compound  symmetry  theory  volume per atom [Å³ per atom]
Ca5BiSb2  I4/mcm  r2SCAN+rVV10  31